Formula & Space group & System & Functional & Result \\
\hline
Hf2Au2In & P42/mnm & - & MACE-MPA-0 (machine-learned potential) & formation energy -0.45 eV/atom \\
D022 NbAl3 & I4/mmm & - & LDA (VWN) & density of states within about 0.4 eV of the Fermi level 0.183 states/eV per atom \\
HfTa3C2As2 & P3m1 & neutral vacant C site (next to 6 Ta), 32-atom simulation cell, with respect to the elemental phases & PET-MAD-S 1.6 (machine-learned potential) & formation energy 1.74 eV \\
rhombohedral perovskite LaAlO3 & - & Nb atom occupying a La lattice site, site fraction 1/8 & PBEsol & substitution energy 6.59 eV \\